Relaxed structures from a DFT study of O on Sb's site at the Sb core of the 30° Shockley partial in AlSb (F-43m)

They can include metastable forms and reference structures, such as a clean host or a free molecule. Learned potentials proposed many of the starting structures, and made any amorphous part.

The defect in the dipole's cell (Al288OSb287), relaxed in r2SCAN:
576
Lattice="23.3494 -21.4254 1.0394 22.1577 21.4254 -0.9375 0 0 17.4789" pbc="T T T"
Sb 13.61 10.232 -0.406
Al 16.149 11.118 -0.266
Al 31.3 11.19 -0.309
Sb 18.712 6.67 -0.22
Sb 26.31 6.679 -0.177
Al 21.243 7.556 -0.178
Al 28.825 7.577 -0.23
Sb 21.227 10.234 -0.191
Sb 28.799 10.255 -0.23
Al 23.754 11.125 -0.181
Sb 16.186 13.805 -0.234
Al 18.725 14.693 -0.155
Al 26.292 14.7 -0.168
Al 26.378 4.003 -0.119
Sb 23.77 13.802 -0.139
Sb 18.802 17.373 -0.058
Sb 26.33 17.372 -0.083
Al 23.983 0.432 0.033
Al 21.344 18.28 -0.03
Al 16.472 0.429 0.073
Al 29.269 -3.119 0.249
Sb 13.981 -0.452 0.168
Al 14.113 -3.108 0.294
Sb 34.466 -3.91 0.415
Al 34.446 -6.618 0.52
Al 11.648 -6.649 0.61
Sb 9.148 -7.572 0.671
Sb 11.618 -3.97 0.7
Al 6.68 -3.139 0.767
Al 37.028 -3.066 0.912
Sb 6.941 -0.481 0.987
Al 4.444 0.452 1.109
Sb 44.928 -0.464 1.178
Al 42.424 0.447 1.242
Sb 4.655 3.123 1.325
Sb 37.204 -0.405 1.378
Al 7.242 3.925 1.422
Sb 7.266 6.625 1.512
Al 37.58 4.092 1.621
Sb 37.617 6.756 1.667
Al 9.801 7.528 1.683
Al 11.771 0.014 1.826
Sb 12.229 2.798 1.756
Sb 35.074 3.262 1.816
Sb 14.837 6.548 1.847
Al 32.584 7.636 1.814
Sb 32.565 10.299 1.844
Al 12.344 11.16 1.752
Al 14.806 3.816 1.914
Sb 30.092 6.688 1.943
Al 17.379 7.493 1.946
Sb 17.401 10.191 1.928
Al 30.155 4.01 2.006
Sb 22.522 6.674 2.012
Al 25.046 7.57 2.007
Sb 25.028 10.25 1.999
Al 19.938 11.099 1.989
Al 27.548 11.159 1.961
Sb 19.973 13.785 2.031
Sb 27.567 13.844 2.002
Sb 32.745 -0.451 2.119
Sb 20.055 3.108 2.054
Sb 27.648 3.109 2.068
Al 22.581 3.997 2.074
Al 22.504 14.686 2.052
Sb 22.573 17.366 2.148
Al 25.103 18.271 2.128
Sb 25.291 -0.46 2.213
Al 20.199 0.438 2.236
Al 27.805 0.435 2.177
Sb 17.688 -0.456 2.286
Sb 20.413 -18.296 2.4
Al 22.937 -17.396 2.36
Sb 23.001 -14.719 2.446
Al 22.99 -6.69 2.446
Sb 22.923 -4.016 2.369
Al 17.847 -3.125 2.398
Al 25.446 -3.132 2.375
Al 17.974 -13.798 2.512
Al 25.532 -13.834 2.453
Sb 25.553 -11.154 2.483
Sb 17.976 -11.128 2.541
Al 28.089 -10.275 2.529
Al 20.495 -10.246 2.487
Sb 20.469 -7.573 2.467
Sb 28.077 -7.593 2.497
Sb 15.341 -4.006 2.501
Sb 30.565 -4.014 2.476
Al 33.092 -3.077 2.531
Al 15.413 -6.673 2.559
Al 30.608 -6.694 2.576
Al 35.059 0.721 2.626
Sb 33.168 -11.195 2.68
Al 12.924 -10.242 2.69
Sb 12.907 -7.573 2.742
Sb 35.717 -7.563 2.736
O 10.255 -0.826 2.718
Al 10.336 -2.703 2.792
Al 7.927 -6.65 2.867
Sb 7.944 -3.955 2.94
Al 38.266 -6.706 2.977
Al 8.641 0.083 3.04
Sb 38.33 -4.023 3.073
Al 40.893 -3.144 3.171
Sb 3.137 -0.475 3.238
Al 0.637 0.453 3.302
Sb 41.165 -0.473 3.406
Al 38.664 0.405 3.516
Sb 8.586 2.851 3.545
Sb 38.806 3.109 3.757
Al 11.074 3.859 3.899
Sb 11.077 6.572 3.887
Al 36.361 7.634 3.871
Al 33.868 4.187 4.01
Sb 33.826 6.827 4.005
Al 13.601 7.517 4.005
Sb 13.609 10.221 3.956
Al 31.303 11.158 4.047
Sb 16.184 3.057 4.138
Sb 18.692 6.643 4.143
Al 28.827 7.575 4.132
Sb 28.794 10.249 4.133
Al 16.144 11.118 4.099
Sb 16.174 13.808 4.135
Sb 31.424 3.111 4.178
Al 18.728 3.962 4.208
Al 26.376 3.997 4.245
Sb 26.313 6.673 4.188
Al 21.226 7.539 4.185
Sb 21.219 10.22 4.174
Al 23.746 11.117 4.184
Sb 23.767 13.796 4.226
Al 18.713 14.692 4.216
Al 26.291 14.695 4.201
Sb 13.576 -0.493 4.287
Al 16.175 0.383 4.348
Al 31.519 0.413 4.327
Sb 23.863 3.105 4.266
Sb 18.78 17.373 4.321
Sb 26.337 17.37 4.295
Al 21.319 18.277 4.341
Sb 21.513 -0.457 4.402
Sb 29.017 -0.461 4.406
Al 24.021 0.434 4.388
Sb 24.188 -18.294 4.539
Al 26.733 -17.405 4.548
Al 21.646 -3.129 4.543
Al 19.153 -17.397 4.599
Sb 26.795 -14.725 4.639
Al 21.737 -13.824 4.637
Sb 24.26 -7.584 4.64
Sb 19.135 -4.017 4.578
Sb 26.729 -4.027 4.582
Al 29.255 -3.125 4.625
Sb 19.216 -14.717 4.681
Al 29.342 -13.854 4.705
Sb 29.368 -11.165 4.725
Sb 21.752 -11.146 4.669
Al 24.279 -10.261 4.662
Al 16.716 -10.243 4.736
Sb 16.691 -7.576 4.722
Al 19.204 -6.687 4.654
Al 26.79 -6.704 4.666
Al 14.049 -3.087 4.679
Sb 14.204 -11.133 4.839
Al 31.905 -10.264 4.839
Sb 31.919 -7.565 4.785
Sb 34.486 -3.909 4.779
Al 11.591 -6.618 4.885
Al 34.453 -6.619 4.886
Sb 11.527 -3.908 4.902
Sb 9.123 -7.599 5.032
Al 6.698 -3.151 5.18
Sb 7.074 -0.494 5.232
Al 35.116 0.72 5.243
Al 37.069 -3.099 5.26
Al 4.523 0.435 5.359
Sb 44.851 -0.464 5.56
Al 42.347 0.449 5.644
Sb 37.436 -0.47 5.725
Sb 4.672 3.105 5.672
Al 7.257 3.9 5.701
Sb 7.272 6.609 5.825
Al 37.604 4.094 5.959
Sb 37.624 6.757 6.037
Al 9.803 7.514 6.036
Sb 35.115 3.239 6.14
Al 12.344 11.155 6.116
Sb 12.389 3.008 6.184
Sb 14.889 6.643 6.224
Al 32.576 7.641 6.216
Sb 32.561 10.3 6.225
Al 14.919 3.954 6.305
Al 30.144 4.012 6.344
Sb 30.084 6.689 6.312
Al 17.424 7.542 6.317
Sb 17.422 10.226 6.294
Al 27.523 11.107 6.332
Sb 20.047 3.101 6.409
Sb 27.639 3.108 6.437
Al 22.573 3.984 6.436
Sb 22.511 6.66 6.375
Al 25.034 7.547 6.371
Sb 25.004 10.221 6.366
Al 19.955 11.115 6.356
Sb 19.983 13.797 6.395
Sb 27.512 13.776 6.377
Al 22.511 14.694 6.417
Sb 17.652 -0.46 6.505
Sb 32.957 -0.392 6.473
Al 20.175 0.428 6.531
Sb 22.572 17.373 6.509
Al 25.096 18.287 6.489
Sb 25.262 -0.465 6.599
Al 27.764 0.434 6.577
Al 22.923 -17.393 6.73
Sb 22.918 -4.018 6.743
Al 17.849 -3.121 6.744
Al 25.44 -3.136 6.747
Al 12.646 0.355 6.684
Sb 20.395 -18.295 6.773
Sb 22.993 -14.716 6.815
Al 25.525 -13.825 6.818
Sb 20.466 -7.574 6.842
Al 22.987 -6.692 6.819
Sb 15.353 -4.033 6.823
Sb 30.59 -3.992 6.84
Al 17.978 -13.796 6.879
Sb 17.975 -11.127 6.914
Sb 25.552 -11.146 6.85
Al 28.09 -10.265 6.895
Al 20.494 -10.247 6.859
Sb 28.085 -7.581 6.865
Al 15.413 -6.699 6.905
Al 30.62 -6.677 6.942
Al 33.123 -3.044 6.887
Sb 33.17 -11.206 7.042
Al 12.922 -10.252 7.02
Sb 12.899 -7.585 7.011
Sb 35.713 -7.566 7.106
Al 7.864 -6.766 7.247
Al 10.373 -3.275 7.244
Sb 7.863 -4.115 7.343
Al 38.259 -6.704 7.356
Sb 38.311 -4.018 7.469
Sb 3.172 -0.455 7.524
Al 40.871 -3.134 7.553
Al 0.665 0.452 7.615
Al 8.01 0.461 7.579
Sb 10.375 -0.664 7.836
Sb 41.07 -0.454 7.826
Al 38.56 0.482 7.974
Sb 8.475 3.091 7.96
Sb 38.785 3.161 8.144
Al 36.356 7.64 8.239
Al 11.069 3.906 8.295
Sb 11.068 6.61 8.268
Sb 13.612 10.242 8.329
Al 33.866 4.065 8.355
Sb 33.849 6.738 8.365
Al 13.603 7.545 8.382
Al 31.291 11.143 8.425
Sb 16.265 3.104 8.519
Sb 31.389 3.137 8.538
Sb 18.722 6.677 8.516
Al 28.817 7.554 8.506
Sb 21.226 10.234 8.546
Sb 28.786 10.226 8.506
Al 16.153 11.125 8.469
Sb 16.186 13.81 8.502
Al 31.602 0.473 8.618
Sb 23.854 3.101 8.635
Al 18.785 4.002 8.584
Al 26.371 3.992 8.616
Sb 26.301 6.666 8.559
Al 21.25 7.557 8.557
Al 23.751 11.12 8.556
Sb 23.755 13.796 8.599
Al 18.725 14.697 8.582
Al 26.273 14.688 8.573
Sb 29.091 -0.45 8.743
Al 16.551 0.442 8.747
Sb 18.797 17.377 8.681
Sb 26.301 17.362 8.661
Al 21.336 18.283 8.71
Sb 14.096 -0.495 8.8
Sb 21.45 -0.455 8.755
Al 23.97 0.426 8.757
Sb 24.193 -18.295 8.894
Al 26.736 -17.401 8.898
Sb 19.117 -4.011 8.941
Sb 26.738 -4.017 8.949
Al 21.631 -3.125 8.91
Al 19.148 -17.389 8.976
Sb 26.797 -14.724 8.993
Al 29.349 -13.872 9.044
Al 21.735 -13.82 9.009
Sb 21.754 -11.143 9.04
Al 24.28 -10.256 9.032
Sb 24.264 -7.579 9.01
Al 19.187 -6.685 9.021
Al 26.795 -6.695 9.033
Al 14.139 -3.168 9.034
Al 29.268 -3.119 8.988
Sb 19.213 -14.71 9.055
Sb 29.37 -11.177 9.08
Al 16.703 -10.246 9.107
Sb 16.671 -7.576 9.093
Sb 14.179 -11.112 9.21
Al 31.905 -10.269 9.2
Sb 31.915 -7.569 9.151
Sb 34.468 -3.911 9.153
Al 11.684 -6.854 9.271
Al 34.448 -6.619 9.256
Sb 11.71 -4.229 9.295
Sb 9.136 -7.631 9.403
Al 6.648 -3.154 9.534
Al 37.03 -3.065 9.65
Sb 6.708 -0.464 9.697
Al 4.264 0.481 9.798
Sb 44.925 -0.461 9.908
Al 42.42 0.447 9.977
Sb 37.209 -0.403 10.12
Sb 4.619 3.139 10.059
Al 7.19 4.008 10.127
Sb 7.245 6.687 10.225
Al 37.577 4.102 10.366
Sb 37.61 6.769 10.416
Al 9.797 7.545 10.419
Sb 12.444 3.078 10.538
Al 12.347 11.17 10.489
Sb 35.073 3.266 10.558
Sb 14.911 6.681 10.592
Al 32.582 7.627 10.556
Sb 32.566 10.287 10.587
Al 14.97 4.002 10.67
Al 30.151 4.005 10.747
Sb 30.088 6.682 10.685
Al 17.445 7.567 10.688
Al 25.043 7.557 10.746
Sb 17.431 10.246 10.669
Sb 25.013 10.231 10.738
Al 19.963 11.129 10.729
Al 27.531 11.119 10.7
Sb 27.526 13.789 10.739
Sb 10.447 -0.657 10.754
Sb 20.07 3.113 10.793
Sb 27.642 3.107 10.807
Al 22.59 3.996 10.812
Sb 22.522 6.671 10.751
Sb 19.982 13.809 10.772
Al 22.511 14.699 10.795
Sb 25.276 -0.46 10.947
Sb 32.746 -0.449 10.859
Al 27.793 0.432 10.915
Al 12.839 0.452 10.933
Sb 22.569 17.377 10.891
Al 25.094 18.284 10.873
Sb 17.733 -0.451 10.992
Al 20.233 0.442 10.958
Sb 20.408 -18.296 11.136
Al 22.93 -17.392 11.092
Sb 22.917 -4.013 11.106
Al 17.874 -3.123 11.136
Al 25.441 -3.132 11.113
Sb 22.999 -14.716 11.181
Al 25.53 -13.829 11.184
Sb 25.552 -11.15 11.217
Al 20.491 -10.245 11.228
Sb 20.462 -7.571 11.207
Sb 28.077 -7.591 11.23
Al 22.985 -6.689 11.186
Sb 15.376 -4.03 11.234
Sb 30.565 -4.013 11.214
Al 17.971 -13.796 11.255
Sb 17.97 -11.126 11.284
Al 28.088 -10.273 11.255
Al 15.418 -6.7 11.295
Al 30.609 -6.693 11.312
Al 33.092 -3.076 11.27
Sb 33.17 -11.182 11.415
Al 12.931 -10.265 11.44
Al 10.411 -3.262 11.407
Al 35.062 0.723 11.366
Sb 12.915 -7.604 11.489
Sb 35.72 -7.555 11.474
Al 7.88 -6.747 11.6
Al 38.27 -6.701 11.716
Sb 7.896 -4.087 11.665
Sb 38.332 -4.018 11.813
Al 8.179 0.46 11.76
Al 40.896 -3.14 11.914
Sb 3.099 -0.461 11.997
Al 0.608 0.456 12.052
Sb 41.177 -0.469 12.153
Al 38.672 0.406 12.258
Sb 8.512 3.09 12.294
Sb 38.808 3.112 12.497
Sb 11.077 6.622 12.632
Al 36.356 7.651 12.627
Al 11.095 3.918 12.664
Sb 13.615 10.251 12.701
Al 33.867 4.19 12.754
Sb 33.825 6.831 12.752
Al 13.611 7.555 12.753
Al 16.154 11.138 12.843
Al 31.31 11.158 12.792
Sb 16.258 3.118 12.897
Sb 31.423 3.113 12.92
Sb 18.724 6.679 12.889
Sb 26.314 6.674 12.93
Al 21.252 7.562 12.929
Al 28.829 7.575 12.875
Sb 21.234 10.24 12.916
Sb 28.799 10.249 12.875
Al 23.759 11.13 12.927
Sb 16.179 13.824 12.878
Al 26.299 14.704 12.941
Sb 23.863 3.107 13.011
Al 18.787 4.002 12.96
Al 26.377 3.998 12.988
Sb 23.776 13.808 12.968
Al 18.72 14.702 12.961
Sb 26.361 17.382 13.024
Sb 29.012 -0.461 13.144
Al 24.018 0.434 13.132
Al 31.516 0.414 13.066
Sb 18.785 17.382 13.065
Al 21.325 18.285 13.09
Sb 13.927 -0.463 13.215
Sb 21.509 -0.452 13.152
Al 16.432 0.452 13.15
Sb 24.169 -18.29 13.275
Al 19.155 -17.396 13.34
Al 26.705 -17.386 13.285
Sb 19.139 -4.014 13.325
Sb 26.727 -4.029 13.321
Al 21.65 -3.125 13.287
Sb 19.218 -14.715 13.421
Sb 26.786 -14.71 13.376
Al 21.74 -13.824 13.377
Al 29.326 -13.823 13.438
Sb 21.753 -11.145 13.408
Al 24.281 -10.261 13.402
Sb 24.259 -7.583 13.379
Al 19.2 -6.686 13.398
Al 26.791 -6.707 13.405
Al 14.1 -3.13 13.405
Al 29.253 -3.125 13.364
Sb 29.364 -11.141 13.46
Al 16.712 -10.241 13.483
Sb 16.686 -7.574 13.474
Sb 31.92 -7.558 13.523
Sb 34.488 -3.906 13.519
Sb 14.193 -11.11 13.615
Al 31.906 -10.254 13.577
Al 34.456 -6.615 13.626
Al 11.627 -6.642 13.659
Sb 11.586 -3.949 13.695
Sb 9.14 -7.601 13.77
Al 6.731 -3.144 13.894
Al 37.071 -3.098 14.001
Sb 7.01 -0.469 14.004
Al 35.118 0.72 13.983
Al 4.487 0.45 14.132
Sb 44.868 -0.459 14.333
Al 42.359 0.448 14.399
Sb 4.64 3.127 14.407
Sb 37.438 -0.469 14.465
Al 7.19 4.01 14.461
Sb 7.251 6.689 14.579
Al 37.606 4.094 14.701
Sb 37.626 6.758 14.78
Al 9.8 7.546 14.784
Sb 12.409 3.07 14.921
Sb 35.117 3.239 14.88
Al 12.347 11.167 14.864
Al 14.937 3.99 15.044
Sb 14.903 6.673 14.966
Al 32.579 7.655 14.962
Sb 17.431 10.243 15.037
Sb 32.563 10.317 14.977
Al 30.146 4.019 15.086
Sb 22.522 6.672 15.123
Sb 30.088 6.698 15.056
Al 17.437 7.561 15.058
Al 25.045 7.562 15.115
Sb 25.019 10.238 15.108
Al 19.965 11.127 15.098
Al 27.539 11.133 15.071
Sb 19.993 13.807 15.138
Sb 27.543 13.807 15.113
Sb 32.957 -0.392 15.21
Sb 20.062 3.111 15.17
Sb 27.641 3.112 15.179
Al 22.586 3.996 15.186
Al 22.523 14.703 15.16
Sb 22.593 17.382 15.249
Al 25.123 18.295 15.225
Sb 17.708 -0.453 15.347
Sb 25.261 -0.463 15.344
Al 20.217 0.439 15.317
Al 27.763 0.436 15.318
Al 12.709 0.435 15.42
Sb 20.397 -18.295 15.516
Al 22.925 -17.393 15.478
Sb 22.919 -4.017 15.487
Al 17.86 -3.122 15.498
Al 25.442 -3.135 15.488
Sb 22.997 -14.716 15.558
Al 17.98 -13.795 15.621
Al 25.528 -13.824 15.568
Sb 25.554 -11.145 15.593
Al 28.093 -10.268 15.645
Al 20.497 -10.246 15.6
Sb 20.466 -7.573 15.584
Sb 28.086 -7.583 15.608
Al 22.988 -6.691 15.56
Sb 15.359 -4.022 15.589
Sb 30.589 -3.991 15.579
Al 33.122 -3.043 15.627
Sb 17.977 -11.125 15.658
Al 15.412 -6.686 15.66
Al 30.62 -6.677 15.683
Sb 33.17 -11.182 15.785
Al 12.913 -10.198 15.802
Sb 35.716 -7.558 15.85
Sb 12.882 -7.515 15.841
Al 7.898 -6.713 15.975
Al 10.421 -3.082 16
Al 38.262 -6.7 16.101
Sb 7.934 -4.053 16.059
Sb 38.313 -4.015 16.212
Al 40.874 -3.133 16.297
Sb 3.232 -0.452 16.33
Al 8.143 0.471 16.285
Al 0.709 0.448 16.392
Sb 10.547 -0.492 16.638
Sb 41.072 -0.455 16.572
Al 38.562 0.479 16.714
Sb 8.445 3.119 16.652
Sb 38.79 3.156 16.882
Al 11.024 3.905 17.033
Sb 11.059 6.611 17
Al 36.357 7.643 16.98
Al 33.868 4.067 17.094
Sb 33.852 6.74 17.105
Al 13.591 7.53 17.127
Sb 16.236 3.088 17.262
Sb 31.391 3.139 17.277
Al 18.76 3.995 17.333
Al 31.604 0.474 17.356
Sb 23.862 3.106 17.382
Sb 21.468 -0.453 17.532
Sb 29.094 -0.45 17.481
Sb 24.2 -18.295 17.643
Al 19.152 -17.39 17.719
Al 26.742 -17.405 17.655
Sb 26.801 -14.726 17.746
Sb 24.267 -7.58 17.75
Sb 19.12 -4.011 17.695
Sb 26.741 -4.019 17.69
Al 21.634 -3.125 17.657
Sb 19.217 -14.712 17.794
Al 29.352 -13.873 17.827
Al 21.739 -13.822 17.751
Sb 29.371 -11.178 17.84
Sb 21.758 -11.144 17.78
Al 24.284 -10.258 17.775
Sb 16.672 -7.568 17.843
Al 19.19 -6.684 17.766
Al 26.798 -6.697 17.776
Al 16.705 -10.238 17.851
Sb 31.914 -7.567 17.895
Sb 14.183 -11.108 17.957
Al 31.904 -10.266 17.95
